r2SCAN meta-GGA gives Gd3ScTa12O36 [Cm] (remark: the magnetic order is undecided) a site magnetic moment (max.) of 6.88 Bohr magnetons, a saturation magnetic polarisation Js of 0.13 T and a ferromagnetic stabilization energy relative to the lowest competing magnetic order of 0.0 meV per magnetic atom. r2SCAN meta-GGA predicts that a (112) slab of NbPd6Cd [No. 123] has a surface formation energy of 1.65 J m-2. the study of adsorption in HSE06 (starting from r²SCAN's structures) predicts that a (001) slab of TiTaCu [No. 129] has a CO adsorption energy (HSE06) of -1.261 eV. r²SCAN+rVV10 predicts that LiYCu2Sb2 [No. 164] has a calculated energy band gap of 0.00 eV. r2SCAN meta-GGA gives CeCu2Zn3 [No. 191] a ΔEf of -0.29 eV/atom. HSE06 hybrid DFT predicts that Ba8Ga8O19 [No. 12] has a calculated energy band gap of 2.51 eV. r2SCAN meta-GGA predicts that a neutral Al vacancy in B2 rhodium aluminide (Al-rich limit) has a formation energy of 2.15 eV. r²SCANh gives BaPb7Zr4Ti4O24 [Fmm2] a volume of 13.5 Å³/atom. DFT-LDA gives a (0001) slab of Li2Mg2Cu [No. 166] a surface formation energy of 0.83 J m-2. r²SCAN+rVV10 predicts that BiIn4Se3 [No. 139] has an A({001})/A_total from the Wulff construction of 9.7 %. r2SCAN meta-GGA predicts that Y3ZrO6 [No. 146] (ISPIN = 1) has a theoretical density of 5.22 g/cc and a cohesive energy (E_coh) of 7.20 eV/atom. HSE06 hybrid DFT gives AuHf6Mo11O48 [No. 1] a calculated energy band gap of 2.22 eV.